[PBEsol] Y2O2Te(100) (space group I4/mmm), 3.9 Å film: avg. NN distance rNN = 2.273 Å, film thickness (nucleus to nucleus) = 3.049 Å, separation of the closest pair of atoms = 2.073 Å
[r²SCAN] rock-salt NaCl(001) (space group Fm-3m), 14.0 Å film: avg. NN distance rNN = 2.772 Å, film thickness (nucleus to nucleus) = 11.26 Å
[PBEsol] BaNi2As2 (space group C2/m), (001) surface, 7.8 Å film: avg. NN distance rNN = 2.478 Å, film thickness (nucleus to nucleus) = 6.639 Å, separation of the closest pair of atoms = 2.280 Å
[PBEsol] AgO(001) (space group I4_1/a), 6.9 Å film: avg. NN distance rNN = 2.080 Å, film thickness (nucleus to nucleus) = 4.528 Å, separation of the closest pair of atoms = 2.002 Å
[PBE+D3(BJ)] SnZnSe2 (space group R3m), sheet, 1 layer: avg. NN distance rNN = 2.563 Å, vertical distance between the top and bottom atoms = 4.899 Å, lattice parameter a = 3.990 Å
[PBE] CaSO4(110) (space group F-43m), 9.1 Å film: avg. NN distance rNN = 1.591 Å, film thickness (nucleus to nucleus) = 8.176 Å, separation of the closest pair of atoms = 1.441 Å
[rVV10] CuCrBr4 (space group P2/m), nanosheet, 1 layer: avg. NN distance rNN = 2.564 Å, vertical distance between the top and bottom atoms = 3.087 Å, lattice parameter a = 3.711 Å, b-axis lattice constant = 6.751 Å
[PBEsol] ordered Cd0.5Zn0.5Se(11-20) (space group P3m1), 6.2 Å film: avg. NN distance rNN = 2.451 Å, film thickness (nucleus to nucleus) = 4.629 Å, separation of the closest pair of atoms = 2.373 Å